Simulation summary

Within r2SCAN, an In atom (bonded to 5 O; 3.86 Å from the defect) at interstitial H (charge +1; as a hydroxyl; nearest metals Zn at 2.4 Å, Zn at 2.5 Å, In at 2.6 Å, In at 2.8 Å and Ga at 3.3 Å) in InGaZnO$_4$ quenched into the amorphous state at 3 K ps⁻¹ (remark: such values missed their lab check, which had only other elements; a learned potential made the glass) is found to have a quadrupole coupling C_Q of ¹¹⁵In of -304 MHz and a field-gradient asymmetry η of 0.73.